DFT results

According to r²SCAN on HSE06 geometries, an Y-for-Zr substitution neighboring an Y-for-Zr substitution (Y_{Zr}–Y_{Zr}) in ordered Hf0.5Zr0.5O2 (#7) (polar orthorhombic phase, Hf and Zr in alternate (001) planes, charge -1, spin 1/2, about C1 symmetry, nucleus: O with 2 Hf at 2.10 to 2.17 Å, 1 O at 2.38 Å and 1 Y at 2.40 Å, with the most spin) (remark: this charge is never the stable one; in a test radical the isotropic part was over 25% off the all-electron value) has a ¹⁷O isotropic hyperfine coupling constant of -79.1 MHz and an anisotropic ¹⁷O hyperfine coupling constant b (A∥ = a + 2b) of -92.2 MHz.

According to PBEsol on HSE06 geometries, Mo on Al's site in α-Al2O3 (R-3c) (charge -1, spin 1, about C3 symmetry, nucleus: O with 3 Al at 1.80 to 2.00 Å and 1 Mo at 2.12 Å, 2.12 Å from the atom with the most spin, mean of 3 alike) has a ¹⁷O isotropic hyperfine coupling constant of 1.61 MHz, an anisotropic ¹⁷O hyperfine coupling constant b (A∥ = a + 2b) of -1.82 MHz, a ¹⁷O quadrupole coupling constant of 2.27 MHz and a spin density integrated over the atom's Voronoi cell of 0.053 electrons.

At the HSE06 level, an Y-for-Zr substitution (Y_{Zr}) in monoclinic ZrO2 (charge +1, spin 1, about C1 symmetry, nucleus: O with 2 Zr at 2.01 to 2.14 Å and 1 Y at 2.17 Å, 2.83 Å from the atom with the most spin) (remark: a lower, rearranged state exists) shows a ¹⁷O isotropic hyperfine coupling constant of -3.54 MHz, an anisotropic ¹⁷O hyperfine coupling constant b (A∥ = a + 2b) of -2.86 MHz, a ¹⁷O quadrupole coupling constant of -0.77 MHz, an asymmetry parameter η of 0.54, a spin density integrated over the atom's Voronoi cell of 0.036 electrons and a site-projected net spin of s character (PAW sphere) of 0.001 electrons.

At the r²SCAN on HSE06 geometries level, technetium replacing hafnium in monoclinic HfO$_{2}$ (charge +1, spin 1, about C1 symmetry, nucleus: O with 1 Tc at 1.93 Å and 2 Hf at 2.14 to 2.20 Å, 1.93 Å from the atom with the most spin) (remark: in a test radical the isotropic part was over 25% off the all-electron value) shows a ¹⁷O isotropic hyperfine coupling constant of -7.66 MHz and an anisotropic ¹⁷O hyperfine coupling constant b (A∥ = a + 2b) of -5.26 MHz.

According to DD-PBE0 on HSE06 geometries, an In-for-Ga substitution neighboring the O vacancy (In_{Ga}–V_{O}) in β-Ga2O3 (charge +1, spin 1/2, on the Ga site with 4 O at a mean 1.84 Å and the O site with 3 Ga at a mean 1.91 Å, about Cs symmetry, nucleus: O with 2 Ga at 1.82 to 1.92 Å and 1 In at 2.05 Å, 2.05 Å from the atom with the most spin, mean of 2 alike) (remark: this charge is never the stable one) has a ¹⁷O isotropic hyperfine coupling constant of -31.8 MHz, an anisotropic ¹⁷O hyperfine coupling constant b (A∥ = a + 2b) of -10.4 MHz, a ¹⁷O quadrupole coupling constant of 6.57 MHz and a spin density integrated over the atom's Voronoi cell of 0.060 electrons.

At the PBEsol on HSE06 geometries level, Ga on Si's site next to Sn on Si's site in alpha-quartz SiO2 (P3221) (charge 0, spin 1/2, about C1 symmetry, nucleus: O with 1 Si at 1.59 Å and 1 Ga at 1.75 Å, 2.78 Å from the atom with the most spin) shows a ¹⁷O isotropic hyperfine coupling constant of -1.74 MHz, an anisotropic ¹⁷O hyperfine coupling constant b (A∥ = a + 2b) of -13.1 MHz, a ¹⁷O quadrupole coupling constant of -4.76 MHz and a spin density integrated over the atom's Voronoi cell of 0.083 electrons.

According to PBEsol on HSE06 geometries, a Si-on-Hf antisite neighboring an Y-for-Hf substitution (Si_{Hf}–Y_{Hf}) in hafnon (HfSiO4) (charge 0, spin 1/2, about Cs symmetry, nucleus: O with 1 Si at 1.70 Å and 1 Y at 2.50 Å, with the most spin) (remark: a lower, rearranged state exists) has a ¹⁷O isotropic hyperfine coupling constant of -19.2 MHz, an anisotropic ¹⁷O hyperfine coupling constant b (A∥ = a + 2b) of -84.3 MHz, a ¹⁷O quadrupole coupling constant of -8.38 MHz and a spin density integrated over the atom's Voronoi cell of 0.580 electrons.

According to r²SCAN on HSE06 geometries, a Hg-for-Ge substitution (Hg_{Ge}) in tetragonal GeO2 (charge -1, spin 1/2, about D2h symmetry, nucleus: O with 3 Ge at 1.87 to 1.90 Å, 4.46 Å from the atom with the most spin, mean of 8 alike) (remark: in a test radical the isotropic part was over 25% off the all-electron value) has a ¹⁷O isotropic hyperfine coupling constant of -2.60 MHz and an anisotropic ¹⁷O hyperfine coupling constant b (A∥ = a + 2b) of -1.80 MHz.